Within r2SCAN+rVV10, MoOs3Al2 (space group P-3m1) is found to have a magnetic moment of 0.00 μB/atom.
Y3Ni2B2N3 (space group I4/mmm) was studied in DFT (r2SCAN), where its magnetic moment equals 0.00 μB/atom.
Within DFT (r2SCAN), β-brass (CuZn) (space group Pm-3m) is found to have a magnetic moment of 0.00 μB/atom.
Within DFT (PBEsol), ReB3 (space group P-6m2) is found to have a magnetic moment of 0.00 μB/atom.
LiMg2In3 (space group P4/mmm) was studied in DFT (PBEsol), where its magnetic moment equals 0.00 μB/atom.
Within DFT (r2SCAN), Sc6O5N (space group C2/m) is found to have a magnetic moment of 0.00 μB/atom.
Within DFT (r2SCAN), Ni7Pd (space group Fm-3m) is found to have a magnetic moment of 0.70 μB/atom.
Mg5ZrAg4In2 (space group P4/mmm) was studied in DFT (r2SCAN), where its magnetic moment equals 0.00 μB/atom.
Within DFT (r2SCAN), La2SnTe (space group P4/mmm) is found to have a magnetic moment of 0.00 μB/atom.
MgCdZn2P4 (space group P21) was studied in DFT (r2SCAN), where its magnetic moment equals 0.00 μB/atom.
Mg2Zr6N7H (space group Fm-3m) was studied in DFT (r2SCAN), where its magnetic moment equals 0.00 μB/atom.
LiHgTiNbO6 (space group Pc) was studied in hybrid DFT (HSE06), where its magnetic moment equals 0.00 μB/atom.